Calculated properties

Calculations on gaseous In(SiMe3)Cl2 (name: dichloro(trimethylsilyl)indium) with G0W0@ωB97X-D3(BJ)//ωB97X-D3(BJ) (remark: not checked against measurements) yield a binding energy of occupied level 14 (counted from the highest, with levels of like energy grouped) of 23.6 eV, a binding energy of occupied level 15 (counted from the highest, with levels of like energy grouped) of 23.9 eV, a binding energy of occupied level 16 (counted from the highest, with levels of like energy grouped) of 25.1 eV and a binding energy of occupied level 17 (counted from the highest, with levels of like energy grouped) of 25.3 eV.